PBEsol+DMFT gives Hf3V2Se10 (space group P-1, No. 2) a highest long-lived on-site d-electron moment in the paramagnetic (PM) phase of 1.266 μ_B and a maximum short-time (τ = 0) d-shell moment of 2.079 μ_B.

PBEsol+DMFT gives RuIrO4 (space group Cmmm, No. 65) a highest long-lived on-site d-electron moment in the paramagnetic (PM) phase of 0.369 μ_B and a maximum short-time (τ = 0) d-shell moment of 1.507 μ_B.